Computed values

ωB97X-D3(BJ) run on an intermediate of the gas-phase ligand exchange RhCp(CO)2 + Al(CH3)3 → Rh(CH3)(CO)2 + Al(CH3)2Cp, singlet, with both the old and the new bonds, off the path finished: Rh–C distance (bond broken in the reaction) = 2.38 Å, MBO of the Rh–C bond that breaks in the reaction = 0.71, Al–C distance (bond broken in the reaction) = 2.21 Å, MBO of the Al–C bond that breaks in the reaction = 0.43, Rh–C distance (bond formed in the reaction) = 2.17 Å, Rh–C Mayer BO (bond made in the reaction) = 0.65
r2SCAN run on GaN, K_Ga, global-minimum configuration found for each charge state (remark: the spin is unsure; not checked against measurements) finished: relaxation volume of the defect with charge 0 = 14.8 Å³, biaxial strain coefficient of the formation energy, (001) plane, tensile strain positive, charge state q = 0 = -297 meV/%, strain derivative of the defect formation energy for uniaxial stress along [100] (tensile strain positive), charge state 0, minimum over defect orientations = -100 meV/%, maximum ∂E_form/∂ε over orientations, uniaxial tension along [100] with lateral relaxation, charge state 0 = -100 meV/%
HISS run on monoclinic HfO2 (P21/c), Zr on Hf's site next to interstitial H, net spin 1 μB at charge 0 and 0 μB at charge -1, in a metastable form at charge -1 (remark: one charge is never the lowest (negative U); a lower electronic state was found; such values missed their lab check) finished: Franck–Condon energy EFC in final charge state 0, from the ground-state geometry of initial charge state -1 = 0.94 eV, Huang–Rhys factor on the q = 0 potential energy surface, starting from the q = -1 structure = 26, effective vibrational energy ħΩ of the charge 0 state along the 0/-1 configuration coordinate = 29 meV, Franck–Condon energy EFC in final charge state -1, from the ground-state geometry of initial charge state 0 = 0.78 eV, Huang–Rhys factor on the q = -1 potential energy surface, starting from the q = 0 structure = 20, effective vibrational energy ħΩ of the charge -1 state along the 0/-1 configuration coordinate = 30 meV
RPBE//rev-vdW-DF2 run on single C atom bound to the Ni/Si-terminated NiSi(111) slab already carrying 13.0 extra Si adatoms per nm², surface cell area 1.16 nm² (remark: the same calculation in rev-vdW-DF2 missed its lab check on clean surfaces; the surface itself rearranges) finished: formation energy relative to CH4(g) and H2(g) = 2.88 eV, shift in adsorption energy vs. the clean surface (positive if weaker) = 0.62 eV
r2SCAN ΔSCF on r2SCAN+rVV10 geometries run on a-InGaZnO4 (6.9 OH/nm²), C atom (bonded to 3 H and Si; one of 3 alike) of intact adsorbed SiMe3Cl, adsorbed at a surface density of 0.86 × 10¹⁴ per cm² (remark: not checked against measurements; one small patch, and a learned potential made the glass; the surface is metastable, as it has a lower form; partly dissociated, with a bond stretched by over 18%; at best metastable, as a reacted form is lower) finished: C 1s BE shift referenced to C attached to 3 H and one Si in chlorotrimethylsilane vapor = -1.41 eV, initial-state part of the C 1s shift (relative to C bonded to 3 H and Si in gaseous SiMe3Cl) = -0.31 eV, final-state (screening) part of the C 1s shift (relative to C bonded to 3 H and Si in gaseous SiMe3Cl) = -1.10 eV
ωB97M-V/C-PCM//B3LYP-D4 with no outer waters run on aqueous half-reaction [VOCl2(OH)(H2O)2] + H⁺ + e⁻ ⇌ [VOCl2(H2O)3] (remark: the same calculation in ωB97M-V/SMD missed its lab check) finished: standard electrode potential relative to the standard hydrogen electrode (SHE) = 1.48 V
transition-state theory on HSE06-D3(BJ)//r2SCAN+rVV10 run on otherwise H-terminated diamond (111) surface, reaction C2H2(g) → C2H2* (addition to dangling bonds; one C atom bonds to each site) at two neighbouring top atoms (bare C and bare C), 0.88 nm² surface cell (remark: r2SCAN+rVV10 missed its lab check on barriers; a spin crossing wasn't calculated; a structure isn't fully relaxed; its electronic state is in doubt) finished: log10 of the rate in s⁻¹ per unoccupied site for gas-phase reactant at 1 Torr crossing the barrier at 700 °C = 3.8, log10 of the rate in s⁻¹ per unoccupied site for gas-phase reactant at 1 Torr crossing the barrier at 900 °C = 3.8, log10 of the rate in s⁻¹ per unoccupied site for gas-phase reactant at 1 Torr crossing the barrier at 1100 °C = 3.8
a collision-limit estimate on ωB97M(2)//PBE0-D3(BJ) run on gas-phase reaction GeEtCl3 → GeCl3 + Et (remark: not checked against measurements) finished: maximum possible log10 k∞ at 200 °C, k∞ in s⁻¹ = -16.5, maximum possible log10 k∞ at 300 °C, k∞ in s⁻¹ = -10.2, maximum possible log10 k∞ at 400 °C, k∞ in s⁻¹ = -5.7
PBEsol ΔSCF on r2SCAN+rVV10 geometries run on bare NiAl(110), F atom (in F5W; bonded to W, and to Al of the surface; F-W 2.12 Å, F-surface Al 1.83 Å) of reacted WF6 (split into F5W (on Al and Ni) and F (on Al)), coverage 1.08 per nm² (remark: its lab check passed, but had no case like this; other products may be lower) finished: fluorine 1s electron binding energy below the Fermi level after calibration against a single experimental peak = 685.08 eV
HSE06 on r2SCAN geometries run on a-In–Ga–Zn–O with cation ratio In:Ga:Zn = 4:2:3, O atom (bonded to 1 In and 2 Ga; 2.71 Å from the defect) at an O vacancy holding one H (charge -1; as H on metal; the missing O was bonded to 1 In, 1 Ga and 1 Zn; nearest metals Zn at 1.8 Å, In at 1.8 Å, In at 2.8 Å, In at 2.9 Å and Ga at 3.1 Å) (remark: such values missed their lab check; a learned potential made the glass; metals trap two of the electrons, and in HSE06 such forms are almost never as stable as charge +1) finished: ¹⁷O quadrupolar coupling constant C_Q = -4.31 MHz
PBE0-D3(BJ)//ωB97X-D3(BJ) run on the gas-phase dissociative ionization e⁻ + W(NH3) → W⁺ + NH3 + 2 e⁻ (remark: not checked against measurements) finished: thermochemical threshold Eth(0 K) = 8.58 eV
optB88-vdW on rev-vdW-DF2 geometries run on pristine TiN(100), ordered monolayer of the thiol C11H24S (R-SH → RS* + ½ H2, R = undecyl), 3.74 molecules per square nanometre, with 1 in the computational cell (remark: not checked against measurements; noisy by about 0.05 eV) finished: work function Φ of the uncoated substrate = 3.20 eV
r2SCAN + SOC run on orthorhombic Cd2PdSr (Cmcm), crystal structure from r2SCAN, cell edges a, c, b in order of increasing length finished: mean Fermi velocity vF = 6.62 ×10⁵ m/s
r2SCAN-D4//ωB97X-D3(BJ) run on gaseous Ir(CO)(CNMe), name: carbonyl(methyl isocyanide)iridium (remark: not checked against measurements; includes a large, rough spin-orbit shift) finished: vertical first electron affinity = 0.59 eV
B2GP-PLYP-D3(BJ)//ωB97X-D3(BJ) run on gas-phase dissociative ionization e⁻ + TiCpBr → TiBr⁺ + Cp + 2 e⁻ (remark: not checked against measurements) finished: thermochemical threshold Eth(0 K) = 11.67 eV
HSE06 run on zircon-type HfSiO4, B_Si (remark: the carriers may be the host's own; a charge may not be stable; the host's gap may be too narrow; not checked against measurements) finished: (+2/+1) charge transition level above the VBM = 0.44 eV, (+2/+1) charge transition level below the CBM = 6.77 eV